Calculated properties

Formula, Functional, Remark, Migration energy of the substitutional niobium–iridium vacancy complex along [1-10] [eV], Migration energy of the substitutional niobium–iridium vacancy complex along [33-2] [eV]
niobium diffusion along the Σ11 (113)[1-10] symmetric tilt grain boundary in face-centered cubic iridium, r2SCAN meta-GGA, this method missed its lab check, 1.53, 2.58